Computed values

amorphous In-Zn-O with In:Zn = 2:1, O atom (bonded to 2 In and 1 Zn; 2.77 Å from the defect) at interstitial H (charge -1; as a hydroxyl; nearest metals Zn at 2.4 Å, Zn at 2.5 Å, In at 2.7 Å, In at 2.8 Å and In at 3.0 Å) | LAK on r²SCAN geometries (remark: such values missed their lab check; a learned potential made the glass; metals trap two of the electrons, and in HSE06 such forms are almost never as stable as charge +1; includes a lasting rearrangement of the glass; the sign means little, as η is near 1) | quadrupole coupling C_Q of ¹⁷O -2.66 MHz